DFT results

We ran MACE-MPA-0 (machine-learned potential) on the (101) face of ThBiSe in P4/nmm, No. 129 (d_slab = 11.6 Å) and found that its surface energy is 0.41 J/m2.
When the (100) face of La2Ni2In in P4/mbm, No. 127 (d_slab = 11.3 Å) is calculated with GGA-PBEsol, the work function is 2.72 eV.
When a neutral S vacancy (site 2 of 4) in SiGe3S8 in C2 (24-atom cell, from the pure elements) is calculated with r2SCAN+rVV10 (remark: doubtful: it includes the strain energy of another functional's geometry), the defect formation energy is 2.43 eV.
When a F substitutional on O (site 1 of 4) in CdSn5O6 in Pmm2, No. 25 (substitution level 1/12) is calculated with r2SCAN+rVV10 (remark: doubtful: it includes the strain energy of another functional's geometry), the substitution energy is -0.63 eV.
When the (010) surface of W3Mo2 in Fmmm (8.9 Å film) is calculated with optB88-vdW, the computed band gap is 0.00 eV.
We ran GGA-PBEsol on HfZr3Si4Se4 in I4mm, No. 107 and found that its energy of mixing from ZrSiSe and HfSiSe in the P4/nmm structure is 0.033 meV/atom.
When a neutral S monovacancy in shandite Ni3Sn2S2 (28 atoms/cell) is calculated with GGA-PBE, the mean outward shift of the defect site's first shell of neighbours is -0.028 Å and the largest shift of a host atom is 0.217 Å.
When a neutral Cu-on-Zn antisite in Be4CuZn in F-43m (48-atom cell) is calculated with GGA-PBEsol (remark: doubtful), the density of states within about 0.4 eV of the Fermi level is 0.145 states/eV per atom.
When the (100) face of Ni2InSb in Pmn2_1, No. 31 (d_slab = 5.7 Å) is calculated with DFT-LDA (remark: doubtful: it includes the strain energy of another functional's geometry), the surface energy is 1.45 J/m2.
When the (010) face of PbHfS3 in Pnma, No. 62 (d_slab = 7.6 Å) is calculated with GGA-PBE, the ionization energy is 6.25 eV.
We ran r2SCAN+rVV10 on ordered Sn0.5Ge0.5O in P4/nmm, No. 129 and found that its lattice constant a is 3.681 Å and its lattice constant c is 9.068 Å.
We ran r²SCAN on CdHg5Se6 in Pm (remark: doubtful: it includes the strain energy of another functional's geometry) and found that its energy of formation is -0.33 eV/atom.
We ran PET-OMat-S (machine-learned potential) on Nb3CN2 in Immm, No. 71 and found that its shear modulus (Hill average) is 144.0 GPa and its Young's modulus (Hill average) is 368.3 GPa.
When Zr2RuFeSe2 in R3m is calculated with GGA-PBE, the lowest optical phonon at the zone centre (negative if imaginary) is 114.0 cm⁻¹.
When HfIn2N3 in Immm, No. 71 is calculated with GGA-PBE (remark: doubtful: it includes the strain energy of another functional's geometry), the energy of mixing from HfN and InN in the Fm-3m structure is 139.9 meV/atom.
We ran PET-OMat-S+D3(BJ) (machine-learned potential) on the (001) face of ordered Ge0.25Si0.75O2 in Immm, No. 71 (d_slab = 9.2 Å) and found that its surface energy is 1.50 J/m2.